At the r2SCAN level, GaInBaF₆(11-22) surface [#156] (F-terminated, with half a layer of F and GaF beneath and, on the other side, terminated by half a layer of F, with InF beneath) shows an average surface formation energy of 0.32 J/m², an unoccupied surface-state position below the conduction band edge of 0.59 eV and a mean tensile surface stress τ (in-plane average) of 0.9 N/m.